## Mn3LiRbO6 (C2)
PBE+U results
hole conductivity effective mass (directional harmonic mean): 2.083 m_e
maximum spin magnetic moment on a single atom: 3.808 μ_B

## Al2ScLaO6 (R32)
r2SCAN meta-GGA results
hole conductivity effective mass (directional harmonic mean): 1.000 m_e

## Al2GaInN4 (P-42m), +1.6% uniaxial strain along [001]
DFT (PBEsol) results
remark: doubtful
hole conductivity effective mass (directional harmonic mean): 0.470 m_e

## HfSi3C4 (P3m1), at 5 GPa
DFT (PBE) results
hole conductivity effective mass (directional harmonic mean): 2.337 m_e

## VAgO3 (Fd-3m), on the lattice of AgTaO3
r2SCAN meta-GGA results
hole conductivity effective mass (directional harmonic mean): 0.877 m_e

## KSrZrNbO6 (P4/nmm), +2.25% biaxial strain in the (001) plane, other dimensions held
DFT (PBEsol) results
remark: doubtful
hole conductivity effective mass (directional harmonic mean): 1.633 m_e

## Al2SeS (P-6m2), +3% biaxial strain in the (0001) plane
r²SCAN+D4 results
hole conductivity effective mass (directional harmonic mean): 0.524 m_e

## NbTaLi2O6 (C2/c)
DFT (PBE) results
hole conductivity effective mass (directional harmonic mean): 1.637 m_e

## CuPt-ordered Ga2PAs (R3m), +1.5% biaxial strain in the (0001) plane
GLLB-SC results
hole conductivity effective mass (directional harmonic mean): 0.141 m_e

## LiInO2 (I41/amd)
PBEsol+D3(BJ) results
remark: doubtful
hole conductivity effective mass (directional harmonic mean): 1.292 m_e

## Li8PbO6 (R-3), +6.75% shear strain between [1-100] and [0001]
GLLB-SC results
remark: doubtful
hole conductivity effective mass (directional harmonic mean): 2.523 m_e

## VTaO5 (Pm)
PBEsol+U results
hole conductivity effective mass (directional harmonic mean): 1.753 m_e